Simulation summary

Within HSE06 hybrid DFT, an Au-for-Al substitution in corundum (Al2O3) (energetically preferred configuration in each charge state) (remark: the supercell may bias an open shell's anisotropy; not checked against measurements) is found to have a slope of the formation energy with tensile biaxial strain in the (001) plane (charge 0) of -291 meV/% and a slope of the formation energy with tensile strain under uniaxial stress along [100] (charge 0) of -102 meV/%. The reaction C6H9* + H2 → hexyne + H* at a full inhibitor layer of 3-hexyne (bound by hexyne → C6H9* + ½ H2; 2.8 per nm²) on clean (100) surface of TiN (1.78 nm² periodic slab model) was studied in r2SCAN+rVV10 (remark: this method missed its lab check on layers' densities and losses), where its activation barrier (from the adsorbed state) equals 0.69 eV, its transition-state energy (relative to the separated reactants) equals 0.47 eV, its reaction energy (from the separated reactants to the adsorbed products) equals 0.00 eV, its reaction energy (from the separated reactants to the separated products) equals 0.72 eV and its desorption energy of the gaseous product equals 0.72 eV.